DFT results

Within r²SCAN, Sn2AgPdLa [I-4m2, No. 119] is found to have a volume of 23.8 Å3/atom.

Within HSE06, SnMgSi2O6 [C2/c, No. 15] is found to have a computed energy gap of 4.24 eV.

Within r²SCAN shifted to the HSE06 gap, ZrO2 [C2/m, No. 12] is found to have an index of refraction for b-polarized light (589 nm) of 1.95, a RI at 589 nm (vibration direction 4° from a) of 1.95 and a principal refractive index at 589 nm (axis nearly normal to the ab plane) of 2.01. Experiment gives ZrO2 (phase not stated) a refractive index of 2.19 (average index).

Within r²SCAN+rVV10, Cd4HgSe5 [R3m, No. 160] is found to have a Hg 5d orbital occupancy per atom of 10, a centre of gravity of the occupied Hg 5d states with respect to the top of the valence band of -6.38 eV, a Cd 4d orbital occupancy per atom of 10, a centre of gravity of the occupied Cd 4d states with respect to the top of the valence band of -8.07 eV, a Se 4p orbital occupancy per atom of 5.1 and a centre of gravity of the occupied Se 4p states with respect to the top of the valence band of -2.21 eV.

Within r²SCAN, Pd2CuZn [P4/mmm] is found to have a zz component of the Pd electric-field-gradient tensor in its principal axis system of -0.06 ×10²¹ V/m², an EFG asymmetry parameter η at the Pd site of 0.00, a magnitude of the Pd quadrupole coupling constant of 0.982 MHz, a maximum palladium nuclear quadrupole resonance (NQR) frequency of 0.295 MHz, a zz component of the Cu electric-field-gradient tensor in its principal axis system of 0.67 ×10²¹ V/m² and an EFG asymmetry parameter η at the Cu site of 0.00.

La6CS5 [C2/m, No. 12] was studied in r²SCAN, where its ρλ product along the least favorable axis equals 21.8 ×10⁻¹⁶ Ω m².

Within r²SCAN, Ni2PaThAs2 [P-3m1, No. 164] is found to have an As 4p orbital occupancy per atom of 3.6 and a band center ε_4p − E_F of occupied As states of -4.08 eV.

Within r²SCAN, PdFe2Zr3 [P4/mmm, No. 123] is found to have a Zr 4d orbital occupancy per atom of 3.1, a band center ε_4d − E_F of occupied Zr states of -2.22 eV, a Fe 3d orbital occupancy per atom of 6.9, a band center ε_3d − E_F of occupied Fe states of -1.79 eV, a Pd 4d orbital occupancy per atom of 9.2 and a band center ε_4d − E_F of occupied Pd states of -3.86 eV.

TiMnTlCl6 [Cc, No. 9] was studied in r²SCAN+U+rVV10, where its Tl 6s orbital occupancy per atom equals 2.0, its centre of gravity of the occupied Tl 6s states with respect to the top of the valence band equals -3.72 eV, its Tl 6p orbital occupancy per atom equals 0.7, its Mn 3d orbital occupancy per atom equals 5.2, its centre of gravity of the occupied Mn 3d states with respect to the top of the valence band equals -3.44 eV and its Ti 3d orbital occupancy per atom equals 2.4.

Within r²SCAN+rVV10, Rb2BaCeS4 [Imma] is found to have an average electron effective mass of 23.00 m0.

Within r²SCAN, SrEu2UO6 [P21/c] is found to have a magnitude of the Eu spin magnetic moment with spin-orbit coupling of 6.34 Bohr magnetons, a magnitude of the U spin magnetic moment with spin-orbit coupling of 0.76 Bohr magnetons and a total spin moment M_spin with spin–orbit coupling (SOC) of 13.90 μB per formula unit.

C12H16Cl3Cu3N4 [P-1, No. 2] was studied in r²SCAN+rVV10, where its average electron effective mass equals 8.90 m0.